At the r2SCAN+rVV10 level, polar orthorhombic (Pca21) ZrO2 with Ti on 6.25% of the cation sites ((111) film at 0% biaxial strain, one quasi-random Zr30Ti2O64 cell, uniform polarization reversal through the tetragonal structure) shows a mean travel of the anions relative to the cations of 0.561 Å and an effective charge of an anion over its travel of -1.97 e.